DFT results

With RPBE ΔSCF on r2SCAN+rVV10 geometries, we obtain for a surface Ru atom (bonded to H, 6 Al and 4 Ru; level with the adsorbate-free surface's top heavy atom) beside reacted (benzene)(1,3-cyclohexadiene)ruthenium (split into C12H13Ru (on Al and Ru) and H (on Ru)) on bare RuAl(110) (coverage 1.00 per nm²) (remark: its lab check passed, but had no case like this; other products may be lower) a core-level Ru 3d5/2 binding-energy shift (relative to the substrate's own line) of -0.05 eV.

Calculations on a free-standing 1.7 nm thick (001) film of TiSi2 in Fddd (with a the shortest axis and c the longest, 8 atomic layers, with 5.1 F atoms/nm² adsorbed in an ordered layer on the top face) with r2SCAN meta-GGA yield a height of F above the film's highest atom of 1.80 Å and a shortest distance from adsorbed F to Ti of 1.80 Å.

Calculations on an ordered monolayer of the thiol C4H10S (R-SH → RS* + H*, R = butyl, H* on a surface anion) on bare wurtzite ZnO(10-10) (4.47 molecules/nm², 3 per cell) with rev-vdW-DF2 (remark: this kind of calculation missed its lab check) yield a monolayer thickness (from the uncoated surface's top atom to the molecules', not counting H) of 6.2 Å.

Calculations on the reaction AlBrI2* → AlI2* + Br* on Al-terminated γ-TiAl(110) with harmonic transition-state theory on rev-vdW-DF2 (remark: this method missed its lab check on barriers) yield a log10 of the forward rate constant in s⁻¹ (200 °C) of 11.7, a log10 of the forward rate constant in s⁻¹ (300 °C) of 11.9, a log10 of the forward rate constant in s⁻¹ (400 °C) of 12.0, a log10 of the backward rate constant in s⁻¹ (300 °C, per site at unit coverages) of 11.8 and a log10 of the reaction probability per collision from the gas (300 °C) of 0.0.

With r2SCAN meta-GGA, we obtain for an O atom (bonded to 1 In and 3 Zn; 3.27 Å from the defect) at an O vacancy (charge +2; the missing O was bonded to 2 In and 2 Zn; nearest metals Zn at 2.1 Å, In at 2.3 Å, In at 2.5 Å, Zn at 3.0 Å and Zn at 3.1 Å) in amorphous indium zinc oxide with an atomic In:Zn ratio of 1:1 (remark: such values missed their lab check; a learned potential made the glass) a quadrupole coupling C_Q of ¹⁷O of 3.00 MHz and a field-gradient asymmetry η of 0.73.

Calculations on the reaction Si-O + NH3 → Si-NH2 + H-O of one molecule with one Si-O bond in amorphous Si2N2O (at the bond with the lowest transition state found) with PBE0-D3(BJ) on r2SCAN+rVV10 geometries (remark: barely checked against measurements; a learned potential made the glass; probably about 0.2 eV too low, to judge by coupled cluster on molecules; the attacked bond doesn't fully break) yield an activation barrier (from the molecule's lowest state beside the bond) of 1.28 eV.

Calculations on loss of one H atom from adsorbed CH2CHCH2 to the surface, forming CH2CCH2* and H*, on Si-terminated NiSi2(111) with rev-vdW-DF2 (remark: this method missed its lab check) yield an activation barrier from the adsorbed reactant of 1.29 eV.

Calculations on the gas-phase ion-pair formation e⁻ + IrCp(C4H6) → IrCp⁻ + 1,3-C4H6⁺ + e⁻ (ligand: butadiene) with ωB97M-V//ωB97X-D3(BJ) (remark: not checked against measurements) yield a thermochemical threshold energy at 0 K of 12.32 eV.

Calculations on CrB-type HfAl in Cmcm ((001) top surface, current in that plane and perpendicular to [100], single crystal with fully diffuse surfaces) with r2SCAN + a Boltzmann size-effect model (remark: not checked against measurements; its bulk resistivity comes from a calculation that missed its lab check) yield a square-wire resistivity at 295 K (5 nm wide) of 90.4 μΩ cm, a square-wire resistivity at 295 K (10 nm wide) of 66.1 μΩ cm and a square-wire resistivity at 295 K (20 nm wide) of 54.2 μΩ cm.

With LAK ΔSCF on r2SCAN geometries, we obtain for an O atom (of a hydroxyl; neighbours Zn at 2.00 Å (which has 4 O), Zn at 2.15 Å (4 O), In at 2.18 Å (6 O); H at 0.979 Å; 0.98 Å from the defect) at interstitial H (charge +1; as a hydroxyl; nearest metals Zn at 2.5 Å, Zn at 2.5 Å, In at 2.6 Å, Zn at 2.7 Å and Ga at 3.1 Å) in amorphous InGaZnO4 (remark: a learned potential made the glass; includes a lasting rearrangement of the glass; without the cell's charged background, about 0.2 eV higher per unit of positive charge) a core-level O 1s binding-energy shift (relative to its element's mean in the defect-free film) of 1.79 eV.

Calculations on an isolated H atom on suspended pristine monolayer h-BN (at the penetration transition state) with r2SCAN+rVV10 (remark: bonds of the sheet break open) yield a harmonic wavenumber of the guest with the sheet held still (highest mode) of 3057 cm-1, a harmonic wavenumber of the guest with the sheet held still (2nd highest mode) of 1018 cm-1 and a harmonic wavenumber of the guest with the sheet held still (3rd highest mode, negative if imaginary) of -549 cm-1.

With DFT-LDA, we obtain for rock salt Al0.75Sc0.25N with compensating vacancies on 4.17% of the cation sites and compensating vacancies on 4.17% of the N sites (stress-free, one quasi-random Al34Sc12N46 cell) (remark: the same calculation in r2SCAN+rVV10 missed its lab check) an energy relative to the wurtzite phase of 4.0 meV per formula unit.

Calculations on an O atom (bonded to 3 In; 3.47 Å from the defect) at interstitial H (charge -1; as a hydroxyl; nearest metals In at 2.6 Å, In at 2.7 Å, In at 2.8 Å, In at 2.9 Å and In at 2.9 Å) in am-In2O3 with LAK on r2SCAN geometries (remark: such values missed their lab check; a learned potential made the glass; it may ionize in a larger cell; metals trap two of the electrons, and in HSE06 such forms are almost never as stable as charge +1; includes a lasting rearrangement of the glass) yield a quadrupole coupling C_Q of ¹⁷O of 3.75 MHz.

Calculations on the reaction OH* → O* + H* (decomposition of an adsorbed fragment; the group's H moves to a surface N atom that is three or more bonds from its site, and its O atom bonds to a surface Ga atom that is two bonds from its site) at two bonded surface atoms (Ga-OH and N-H) on otherwise bare GaN(10-10) (in-plane supercell area 1.32 nm²) with transition-state theory on RPBE//r2SCAN+rVV10 (remark: r2SCAN+rVV10 missed its lab check on barriers) yield a log10 of the rate constant of crossing the barrier in s⁻¹ (700 °C) of 5.5, a log10 of the rate constant of crossing the barrier in s⁻¹ (900 °C) of 6.6 and a log10 of the rate constant of crossing the barrier in s⁻¹ (1100 °C) of 7.4.

With r2SCAN+rVV10, we obtain for zinc blende GaN with Ti on 18.8% of the cation sites and compensating vacancies on 6.25% of the cation sites (stress-free, one quasi-random Ga36Ti9N48 cell) (remark: not checked against measurements) an energy relative to the wurtzite phase of 32.1 meV per formula unit.

Calculations on an O vacancy near the interface of SiO2 on Si0.75Ge0.25(110) strained to Si (0.6 Å into the amorphous SiO2 from interface 2, at a site bonded to 2 Si) with HSE06 hybrid DFT (remark: one site in one model) yield a net spin moment (charge state +1) of 1 μB, a shortest distance across the vacancy, Si-Si (charge state +1) of 4.33 Å and a largest Hirshfeld spin of one atom, on Si (charge state +1) of 0.54 μB.